Calculated properties

compound	system	theory	remark	result
amorphous SiO2 with 4.1 OH per nm²	reaction [C4H10O2Si]H* + Hf(NMe2)4 → [C4H10O2Si]Hf(NMe2)3* + HNMe2 (Hf(NMe2)4 = tetrakis(dimethylamido)hafnium) at a full inhibitor layer of butyltrihydroxysilane (bound by Si(nBu)(OH)3 + H* → SiC4H11O2* + H2O; 2.8 per nm²), 1.45 nm² cell, gas at 10 Pa	transition-state theory on optB88-vdW//r²SCAN+rVV10	not checked against measurements; an upper limit; one patch of a glass that a learned potential made; the slab has a lower form; with estimated vibrations	Arrhenius activation energy of desorption of the gaseous product (250 °C) 0.62 eV; log10 of the rate constant of desorption of the gaseous product in s⁻¹ (250 °C) 10.8; log10 of the reaction probability per collision (250 °C) 0.0
chlorinated monoclinic HfO2(-111), with 2.3 terminal Cl and 6.9 bridging Cl per nm²	reaction Cl* + BuSH → SBu* + HCl (BuSH = butanethiol), 1.31 nm² cell, gas at 10 Pa	transition-state theory on rev-vdW-DF2//r²SCAN+rVV10	not checked against measurements; includes the strain of a crowded layer	Arrhenius activation energy of desorption of the gaseous product (250 °C) 0.27 eV; log10 of the rate constant of desorption of the gaseous product in s⁻¹ (250 °C) 12.2
a-Si₃N₄ with 4.3 NH₂/nm² and 4.3 NH/nm²	reaction Ru(tmm)(CO)3 → Ru(tmm)(CO)2* + CO (Ru(tmm)(CO)3 = tricarbonyl(trimethylenemethane)ruthenium) at a full inhibitor layer of hexafluoroacetylacetone (enol) (bound by Hhfac + NH2* → C5HO2F6* + NH3; 1.7 per nm²), less one molecule per cell,, 1.16 nm² supercell, gas pressure 10 Pa	transition-state theory on optB88-vdW//r²SCAN+rVV10	not checked against measurements; its edge-sharing tetrahedra may be unusually reactive; one patch of a glass that a learned potential made; the slab has a lower form; with estimated vibrations	Arrhenius activation energy of desorption of the gaseous product (250 °C) 0.21 eV; log10 of the rate constant of desorption of the gaseous product in s⁻¹ (250 °C) 12.2
dimerized Si(100)-(2×1) surface saturated with one Cl atom per dimer atom	reaction Cl* + aniline → NHPh* + HCl, 1.18 nm² supercell, gas pressure 10 Pa	transition-state theory on rev-vdW-DF2//r²SCAN+rVV10	not checked against measurements	Arrhenius activation energy of desorption of the gaseous product (250 °C) 0.11 eV; log10 of the rate constant of desorption of the gaseous product in s⁻¹ (250 °C) 12.4
AlN(0001) with every outermost Al atom capped, 75% by NH₂ and 25% by NH₃	reaction N-H* + MoOF4 → N-MoOF3* + HF, 1.00 nm² supercell, gas pressure 10 Pa	transition-state theory on HSE06-D3(BJ)//r²SCAN+rVV10	not checked against measurements; other bonds change too; the polar slab has an unscreened field; with estimated vibrations	Arrhenius activation energy of desorption of the gaseous product (250 °C) 0.56 eV; log10 of the rate constant of desorption of the gaseous product in s⁻¹ (250 °C) 9.9
hydroxylated monoclinic ZrO2(-111), with 4.5 bridging OH per nm²	reaction Ru(PhEt)(Et-chd) → Ru(PhEt)* + Et-chd (Ru(PhEt)(Et-chd) = (1-ethyl-1,4-cyclohexadiene)(ethylbenzene)ruthenium), 1.33 nm² cell, gas at 10 Pa	transition-state theory on HSE06-D3(BJ)//r²SCAN+rVV10	not checked against measurements; a structure isn't fully relaxed; with estimated vibrations	Arrhenius activation energy of desorption of the gaseous product (250 °C) 0.64 eV; log10 of the rate constant of desorption of the gaseous product in s⁻¹ (250 °C) 8.6
amorphous TiO2 with 4.1 OH per nm²	reaction O-H* + Hf(MeCp)2Me2 → O-Hf(MeCp)2Me* + CH4 (Hf(MeCp)2Me2 = dimethylbis(methylcyclopentadienyl)hafnium), 1.46 nm² cell, gas at 10 Pa	transition-state theory on rev-vdW-DF2//r²SCAN+rVV10	not checked against measurements; one patch of a glass that a learned potential made	Arrhenius activation energy of desorption of the gaseous product (250 °C) 0.14 eV; log10 of the rate constant of desorption of the gaseous product in s⁻¹ (250 °C) 11.6
amorphous Ta2O5 with 4.7 OH per nm², carrying the product of O-H* + Ru(dmbd)(CO)3 → O-Ru(CO)3(dmbd·H)*	reaction Ru(CO)3(dmbd·H)* + H2 → RuH(CO)3* + dmbd·H2, 1.27 nm² supercell, gas pressure 10 Pa	transition-state theory on ωB97M-V//r²SCAN+rVV10	not checked against measurements; one patch of a glass that a learned potential made; the precursor's own reaction is doubtful; the slab has a lower form	Arrhenius activation energy of desorption of the gaseous product (250 °C) 0.93 eV; log10 of the rate constant of desorption of the gaseous product in s⁻¹ (250 °C) 9.2
non-crystalline Al₂O₃ with 7.2 surface OH groups per square nanometer	reaction Mo(CO)6 → Mo(CO)5* + CO at a full inhibitor layer of (dimethylamino)dimethyl(octyl)silane (bound by SiMe2(nOct)(NMe2) + H* → SiC10H23* + C2H7N; 2.7 per nm²), less one molecule per cell,, 1.11 nm² supercell, gas pressure 10 Pa	transition-state theory on optB88-vdW//r²SCAN+rVV10	not checked against measurements; one patch of a glass that a learned potential made; the separated products may be too high; the slab has a lower form; with estimated vibrations	Arrhenius activation energy of desorption of the gaseous product (250 °C) 0.35 eV; log10 of the rate constant of desorption of the gaseous product in s⁻¹ (250 °C) 12.4
clean (110) surface of molybdenum	reaction C6H5* + H2 → C6H6 + H* at a full inhibitor layer of benzenethiol (bound by PhSH → C6H5* + S* + ½ H2; 2.0 per nm²), 1.54 nm² supercell, gas pressure 10 Pa	transition-state theory on rev-vdW-DF2//r²SCAN+rVV10	r2SCAN+rVV10 missed its lab check on layers' densities and losses	Arrhenius activation energy of desorption of the gaseous product (250 °C) 2.19 eV; log10 of the rate constant of desorption of the gaseous product in s⁻¹ (250 °C) -3.7
clean (110) surface of tungsten	reaction C6H9* + H2 → hexyne + H* at a full inhibitor layer of 3-hexyne (bound by hexyne → C6H9* + ½ H2; 3.4 per nm²), 1.48 nm² supercell, gas pressure 10 Pa	transition-state theory on optB88-vdW//r²SCAN+rVV10	r2SCAN+rVV10 missed its lab check on layers' densities and losses	Arrhenius activation energy of desorption of the gaseous product (250 °C) 3.59 eV; log10 of the rate constant of desorption of the gaseous product in s⁻¹ (250 °C) -13.9
4H-SiC(0001) with 1 ML of OH (one atop each surface Si)	reaction O-H* + MoO2Cl2 → O-MoO2Cl* + HCl, 0.98 nm² supercell, gas pressure 10 Pa	transition-state theory on ωB97M-V//r²SCAN+rVV10	not checked against measurements; on the hexagonally stacked one of this polytype's two terraces	Arrhenius activation energy of desorption of the gaseous product (250 °C) 0.26 eV; log10 of the rate constant of desorption of the gaseous product in s⁻¹ (250 °C) 11.9
clean (111) surface of copper	reaction [C6H5N]H* + SiH3(NiPr2) → [C6H5N]SiH3* + HNiPr2 (SiH3(NiPr2) = (diisopropylamino)silane) at a full inhibitor layer of aniline (bound by aniline → C6H6N* + ½ H2; 5.4 per nm²), less one molecule per cell,, 1.48 nm² supercell, gas pressure 10 Pa	transition-state theory on optB88-vdW//r²SCAN+rVV10	not checked against measurements; other bonds change too; with estimated vibrations	Arrhenius activation energy of desorption of the gaseous product (250 °C) 0.56 eV; log10 of the rate constant of desorption of the gaseous product in s⁻¹ (250 °C) 11.0